rhombohedral TlYTe$_2$ (R$\bar{3}$m, no. 166)
functional: r²SCAN+rVV10 shifted to the HSE06 gap
refractive index at long wavelengths: 2.95
electronic permittivity: 8.68
refractive index at 589 nm: 3.37
birefringence at long wavelengths: 0.082
birefringence at 589 nm: 0.090
onset of direct absorption at 1 per μm: 2.51 eV

tetragonal Li$_2$YScPd$_2$Sn$_2$ (P$\bar{4}$m2, no. 115)
functional: r²SCAN shifted to the HSE06 gap
refractive index at long wavelengths: 4.44
electronic permittivity: 19.7
refractive index at 589 nm: 4.68
birefringence at long wavelengths: 0.014
birefringence at 589 nm: 0.017
onset of direct absorption at 1 per μm: 1.01 eV

orthorhombic Na$_2$UO$_2$(P$_2$O$_7$) (Pna2$_1$, no. 33)
functional: r²SCAN shifted to the HSE06 gap
refractive index at long wavelengths: 1.68
electronic permittivity: 2.83
refractive index at 589 nm: 1.71
birefringence at long wavelengths: 0.058
birefringence at 589 nm: 0.044
Abbe number: 34

rhombohedral Ca$_2$CdNpO$_6$ (R3, no. 146)
functional: r²SCAN shifted to the HSE06 gap
refractive index at long wavelengths: 2.00
electronic permittivity: 4.00
refractive index at 589 nm: 2.05
birefringence at long wavelengths: 0.019
birefringence at 589 nm: 0.019
Abbe number: 28

orthorhombic K$_2$CuMnS$_4$ (Fddd, no. 70)
functional: r²SCAN shifted to the HSE06 gap
refractive index at long wavelengths: 2.70
electronic permittivity: 7.31
refractive index at 589 nm: 2.07
birefringence at long wavelengths: 0.674
birefringence at 589 nm: 0.359
onset of direct absorption at 1 per μm: 1.10 eV

triclinic C$_{31}$H$_{32}$BrN$_3$O$_3$ (P1, no. 1)
functional: r²SCAN+rVV10 shifted to the HSE06 gap
refractive index at long wavelengths: 1.77
electronic permittivity: 3.12
refractive index at 589 nm: 1.82
birefringence at long wavelengths: 0.275
birefringence at 589 nm: 0.324
Abbe number: 20

tetragonal Cs$_4$IrO$_4$ (I4/m, no. 87)
functional: r²SCAN+rVV10 shifted to the HSE06 gap
refractive index at long wavelengths: 1.97
electronic permittivity: 3.90
refractive index at 589 nm: 2.06
birefringence at long wavelengths: 0.189
birefringence at 589 nm: 0.209
onset of direct absorption at 1 per μm: 2.87 eV

hexagonal RbBaSb (P6$_3$/mmc, no. 194)
functional: r²SCAN+rVV10 shifted to the HSE06 gap
refractive index at long wavelengths: 2.84
electronic permittivity: 8.09
refractive index at 589 nm: 3.38
birefringence at long wavelengths: 0.010
birefringence at 589 nm: 0.041
onset of direct absorption at 1 per μm: 1.29 eV

monoclinic SrGeN$_2$ (P2$_1$/c, no. 14)
functional: r²SCAN shifted to the HSE06 gap
refractive index at long wavelengths: 2.16
electronic permittivity: 4.68
refractive index at 589 nm: 2.23
birefringence at long wavelengths: 0.056
birefringence at 589 nm: 0.060
Abbe number: 25

orthorhombic CrTa$_2$O$_5$N (Cmmm, no. 65)
functional: r²SCAN+U shifted to the HSE06 gap
refractive index at long wavelengths: 2.39
electronic permittivity: 5.70
refractive index at 589 nm: 2.50
birefringence at long wavelengths: 0.315
birefringence at 589 nm: 0.370
Abbe number: 16

CaHgGa2Br8 (R-3)
functional: r²SCAN+rVV10 shifted to the HSE06 gap
refractive index at long wavelengths: 1.92
electronic permittivity: 3.70
refractive index at 589 nm: 1.98
birefringence at long wavelengths: 0.028
birefringence at 589 nm: 0.034
Abbe number: 21

monoclinic KTeO$_2$F (P2$_1$/c, no. 14)
functional: r²SCAN shifted to the HSE06 gap
refractive index at long wavelengths: 1.75
electronic permittivity: 3.05
refractive index at 589 nm: 1.78
birefringence at long wavelengths: 0.088
birefringence at 589 nm: 0.098
Abbe number: 30

BaLaCrO4 (I4mm)
functional: r²SCAN+U shifted to the HSE06 gap
refractive index at long wavelengths: 2.11
electronic permittivity: 4.46
refractive index at 589 nm: 2.16
birefringence at long wavelengths: 0.061
birefringence at 589 nm: 0.066
Abbe number: 32

monoclinic Cs$_2$PuO$_2$F$_4$ (C2/m, no. 12)
functional: r²SCAN shifted to the HSE06 gap
refractive index at long wavelengths: 1.61
electronic permittivity: 2.59
refractive index at 589 nm: 1.63
birefringence at long wavelengths: 0.183
birefringence at 589 nm: 0.191
Abbe number: 56

orthorhombic Li$_5$FeO$_4$ (Pbca, no. 61)
functional: r²SCAN+U shifted to the HSE06 gap
refractive index at long wavelengths: 1.74
electronic permittivity: 3.03
refractive index at 589 nm: 1.77
birefringence at long wavelengths: 0.033
birefringence at 589 nm: 0.036
Abbe number: 30

monoclinic C$_2$H$_{14}$N$_2$O$_6$P$_2$ (P2$_1$/c, no. 14)
functional: r²SCAN+rVV10 shifted to the HSE06 gap
refractive index at long wavelengths: 1.55
electronic permittivity: 2.39
refractive index at 589 nm: 1.56
birefringence at long wavelengths: 0.041
birefringence at 589 nm: 0.042
Abbe number: 75

NbHS2 (R3m)
functional: r²SCAN+rVV10 shifted to the HSE06 gap
refractive index at long wavelengths: 3.12
electronic permittivity: 9.73
refractive index at 589 nm: 3.44
birefringence at long wavelengths: 0.374
birefringence at 589 nm: 0.521
onset of direct absorption at 1 per μm: 2.75 eV

monoclinic KBiO$_2$ (C2/c, no. 15)
functional: r²SCAN shifted to the HSE06 gap
refractive index at long wavelengths: 2.03
electronic permittivity: 4.11
refractive index at 589 nm: 2.11
birefringence at long wavelengths: 0.168
birefringence at 589 nm: 0.198
onset of direct absorption at 1 per μm: 3.55 eV

monoclinic C$_{14}$H$_{12}$MnN$_2$O$_6$ (P2$_1$/c, no. 14)
functional: r²SCAN+rVV10 shifted to the HSE06 gap
refractive index at long wavelengths: 1.84
electronic permittivity: 3.40
refractive index at 589 nm: 1.96
birefringence at long wavelengths: 0.618
birefringence at 589 nm: 0.808
onset of direct absorption at 1 per μm: 2.58 eV

monoclinic KNaWS$_4$ (P2$_1$/m, no. 11)
functional: r²SCAN+rVV10 shifted to the HSE06 gap
refractive index at long wavelengths: 2.27
electronic permittivity: 5.13
refractive index at 589 nm: 2.47
birefringence at long wavelengths: 0.032
birefringence at 589 nm: 0.068
onset of direct absorption at 1 per μm: 2.85 eV

Gd3YO6 (Cmc21)
functional: r²SCAN shifted to the HSE06 gap
refractive index at long wavelengths: 2.00
electronic permittivity: 3.98
refractive index at 589 nm: 2.03
birefringence at long wavelengths: 0.039
birefringence at 589 nm: 0.041
Abbe number: 41

monoclinic Al$_2$S$_2$BrCl (Cm, no. 8)
functional: r²SCAN+rVV10 shifted to the HSE06 gap
refractive index at long wavelengths: 1.93
electronic permittivity: 3.72
refractive index at 589 nm: 1.97
birefringence at long wavelengths: 0.077
birefringence at 589 nm: 0.081
Abbe number: 32

monoclinic Ge$_2$SiS$_4$ (P2$_1$/c, no. 14)
functional: r²SCAN+rVV10 shifted to the HSE06 gap
refractive index at long wavelengths: 2.58
electronic permittivity: 6.64
refractive index at 589 nm: 2.76
birefringence at long wavelengths: 0.117
birefringence at 589 nm: 0.131
Abbe number: 11

rhombohedral NaPb$_2$InCl$_6$ (R3, no. 146)
functional: r²SCAN shifted to the HSE06 gap+SOC
refractive index at long wavelengths: 2.05
electronic permittivity: 4.21
refractive index at 589 nm: 2.16
birefringence at long wavelengths: 0.010
birefringence at 589 nm: 0.012
Abbe number: 11